Calculated properties

1. gas-phase abstraction Ru(EtCp)(dmpd) + H → Ru(cyclo[C(CH2CH2)CHCHCHCH])(dmpd) + H2, dmpd: 2,4-dimethylpentadienyl: transition-state theory with Eckart tunneling on r2SCAN-D4//ωB97X-D3(BJ) (remark: not checked against measurements) log10 of the rate constant in cm³ molecule⁻¹ s⁻¹ (100 °C, high-pressure limit) -12.7, log10 of the rate constant in cm³ molecule⁻¹ s⁻¹ (200 °C, high-pressure limit) -12.3, log10 of the rate constant in cm³ molecule⁻¹ s⁻¹ (300 °C, high-pressure limit) -12.0, log10 of the rate constant in cm³ molecule⁻¹ s⁻¹ (400 °C, high-pressure limit) -11.7
2. La-doped rocksalt Ga0.75Sc0.25N with 2.08% of the cation sites substituted, fully relaxed, single Ga35Sc12LaN48 SQS: r2SCAN+rVV10 effective coordination number of N 5.8, mean bond length of N 2.145 Å
3. bare Mo(110), reaction AlEt3 → AlEt2* + Et* (AlEt3 = triethylaluminium), 1.12 nm² cell: optB88-vdW//r2SCAN+rVV10 (remark: not checked against measurements) reaction energy (from the separated reactants to the adsorbed products) -2.57 eV
4. rutile-type TiO2, (100) film at -3% biaxial strain, space group Pnnm: DFT-LDA (remark: not checked against measurements) strain energy relative to the stress-free cell 54.1 meV per formula unit, mean in-plane stress (positive if tensile) -9.7 GPa
5. underdense amorphous InGaZnO4 of density 5.53 g/cm³, Zn atom (with a share of the trapped electrons; neighbours O at 1.97, 2.06 and 2.09 Å; nearest metal In at 2.58 Å; 2.43 Å from the defect) at interstitial H (charge -1; as a hydroxyl; nearest metals Zn at 2.4 Å, Zn at 2.5 Å, Zn at 2.7 Å, In at 3.2 Å and Ga at 3.3 Å): LAK ΔSCF on r2SCAN geometries (remark: not checked against measurements; a learned potential made the glass; it may ionize in a larger cell; metals trap two of the electrons, and in HSE06 such forms are almost never as stable as charge +1; includes a lasting rearrangement of the glass; without the cell's charged background, about 0.2 eV higher per unit of positive charge) core-level Zn 2p binding-energy shift (relative to its element's mean in the defect-free film) -0.20 eV
6. Si(100)-(2×1), with one F on each dimer atom, etch step (*Si)2GeF2 → the surface without it + GeF2(g) (GeF2 leaving; once the site has reacted with 1 F2; Ge in place of the reacting Si atom), 1.18 nm² cell: HSE06-D3(BJ)//r2SCAN+rVV10 with a ωB97M-V cluster correction (remark: r2SCAN+rVV10 missed its lab check on barriers) activation barrier 2.24 eV, reverse barrier (from the adsorbed products) 0.35 eV, overall barrier (largest rise from any state to a later one, desorption included) 2.31 eV
7. CH3C(CH)C(CH2)CH2 adsorbed on the Ru(10-15) surface: rev-vdW-DF2 net Bader charge on the adsorbate -0.69 e, work function change on adsorption (one adsorbate per 1.35 nm²) -0.48 eV, highest harmonic wavenumber of the adsorbate 3072 cm-1
8. fourth transition state in the aqueous cleavage of the Si-N bond of Si(OH)3-NH2 (a cluster model of silicon nitride) by F⁻, 3 further explicit waters, etchant at 1 mol/L, associative path; at this point: Si-N breaks: B3LYP-D4/C-PCM Si-N distance (bond to the leaving group) 2.435 Å, magnitude of the imaginary frequency 160 cm-1
9. zinc blende Al0.67Sc0.33N with Mg on 4.17% of the cation sites and O on 4.17% of the anion sites, stress-free, one quasi-random Al30Sc16Mg2N46O2 cell: DFT (PBEsol) (remark: not checked against measurements) lattice constant a 4.542 Å
10. B2 nickel monoaluminide (Pm-3m, no. 221), lithium substituting for nickel: RPBE (remark: not checked against measurements) relaxation volume 2.7 Å³, slope of the formation energy with tensile biaxial strain in the (001) plane -17 meV/%, slope of the formation energy with tensile strain under uniaxial stress along [100] -5 meV/%
11. gaseous AuMe2⁻, singlet, anion of: dimethylgold: ωB97X-D3(BJ) Hirshfeld charge on the Au atom -0.06 e, Hirshfeld charge on each methyl ligand -0.47 e
12. clean cobalt (0001) surface, reaction MoCl5 → MoCl5* (between the inhibitors) at a full inhibitor layer of acetylacetone (enol) (bound by Hacac → C5H7O2* + ½ H2; 2.7 per nm²), surface cell area 1.47 nm²: optB88-vdW//r2SCAN+rVV10 (remark: not checked against measurements; the adsorbed precursor is ionized, so this holds only at about one per cell; the inhibitors move aside, over an unknown barrier; the top may be a constrained point on the way into the layer) activation barrier (from the adsorbed state) 2.08 eV
13. freestanding (001)-oriented monoclinic HfO2 (P21/c) thin film with a thickness of 6 cation layers, 2 × (O → 2 F) per face per cell, cell area 26 Å²: r2SCAN+rVV10 (remark: the same calculation in HSE06 missed its lab check; the k-mesh can miss a band edge) ionisation energy (from the bulk band edge, mean of both faces) 9.49 eV
14. Si0.5Ge0.5(100)-(2×1), with one H on each dimer atom, then modified (added HF: 0.8 per nm²), recoil ejection of F from the surface, kick along the outward normal to the F atom, which has 1 F-Si bond to the surface and lies 0.76 Å below the highest atom, 1.22 nm² cell at 0 K, one trajectory after a recoil of 8.212 eV: r2SCAN molecular dynamics gain in potential energy (at 6 fs) 0.82 eV, gain in potential energy (at 12.54 fs) 2.17 eV, gain in potential energy (at 18.66 fs) 3.22 eV, gain in potential energy (at 27.06 fs) 4.31 eV, gain in potential energy (at 37.56 fs) 5.21 eV, gain in potential energy (at 49.56 fs) 5.84 eV
15. HZO (HfZrO4) (P21, no. 4), fluorine interstitial, ordered alloy: DD-RSH-CAM (remark: a lower state may be missing; the guest may have taken a host atom's site; the carriers may be the host's own; a charge may not be stable; this method missed its lab check) highest stable charge 3 e
16. the reaction HCO* → CH* + O* on Ir(111) precovered with 7.8 O per nm², 1.03 nm² cell: r2SCAN+rVV10//rev-vdW-DF2 (remark: the same calculation in rev-vdW-DF2 missed its lab check on clean surfaces' barriers) activation barrier from the adsorbed reactant 1.95 eV, reverse activation barrier from the separately adsorbed products 1.17 eV, energy of the transition state less that on the clean surface, both relative to the gas 1.33 eV
17. amorphous SiO2 with 4.1 OH per nm², C atom (in a molecule with no bond to the surface; bonded to 3 H and C) of intact adsorbed SiMe3(OEt), coverage 0.69 per nm²: HSE06 ΔSCF on r2SCAN+rVV10 geometries (remark: not checked against measurements; one small patch, and a learned potential made the glass; the surface is metastable, as it has a lower form) core-level C 1s binding-energy shift (relative to C bonded to 3 H and C in gaseous SiMe3(OEt)) -0.21 eV
18. gas-phase dissociative electron attachment e⁻ + Mo(CO)5(CNMe) → Mo(CO)5⁻ + CNMe, CNMe: methyl isocyanide: B2GP-PLYP-D3(BJ)//ωB97X-D3(BJ) (remark: not checked against measurements) thermochemical threshold energy at 0 K 0.05 eV
19. amorphous Al2O3 with a surface F density of 7.2 nm⁻², inhibitor layer of aniline (bound by aniline → aniline*), surface cell area 1.11 nm²: r2SCAN+rVV10 (remark: this method missed its lab check on layers' densities and losses; one more molecule would fit; one patch of a glass that a learned potential made; the slab has a lower form) reaction energy per added molecule (from 0 to 0.9 per nm²) -2.00 eV, reaction energy per added molecule (from 0.9 to 1.8 per nm²) -1.22 eV
20. neutral Si atom interacting with a neutral In atom in vacuum, lowest electronic state found, relative to the separated-atom limit: scalar-relativistic CCSD(T) (remark: not checked against measurements) interaction energy (0.25 Å apart) 7425.7 eV, interaction energy (0.3 Å apart) 4938.3 eV, interaction energy (0.35 Å apart) 3438.5 eV, interaction energy (0.4 Å apart) 2421.2 eV, interaction energy (0.45 Å apart) 1740.2 eV, interaction energy (0.5 Å apart) 1282.9 eV
21. gold (Au) (Fm-3m, no. 225), fully relaxed (001)[110] shear deformation: r2SCAN meta-GGA true shear stress (at 1.4% shear strain) 0.33 GPa, true shear stress (at 3.5% shear strain) 0.82 GPa, true shear stress (at 7% shear strain) 1.35 GPa
22. 2H-WSe2 (P63/mmc), N on Se's site next to Ta on W's site, 2H polytype, at the measured lattice, charge -1, Cs symmetry, local vibrational mode: the 2nd highest of 4: RPBE harmonic wavenumber 566 cm-1
23. gas-phase dissociative ionization e⁻ + CH3C≡CH → C2H + CH3⁺ + 2 e⁻, parent molecule: propyne: B2GP-PLYP-D3(BJ)//ωB97X-D3(BJ) (remark: this method's mean absolute error is over its lab check's limit) thermochemical threshold energy at 0 K 15.26 eV
24. adsorbate-free Al(111), C atom (bonded to 3 H and N; one of 2 alike) of intact adsorbed SiMe3(NMe2), θ = 0.91 nm⁻²: PBEsol ΔSCF on r2SCAN+rVV10 geometries (remark: not checked against measurements; the hole is probably overscreened in this small cell) core-level C 1s binding-energy shift (relative to C bonded to 3 H and N in gaseous SiMe3(NMe2), after adding the adsorbate-free surface's work function) -0.70 eV